compound; space group; functional; remark; formation energy referenced to the Pm-3m phases of Sc3GaO and Bi3GaO [meV atom⁻¹]
ScBi5Ga2O2; I4/mmm; MACE-MPA-0 (machine-learned potential); doubtful: the cell and its end members may not have kept one structure; -6.479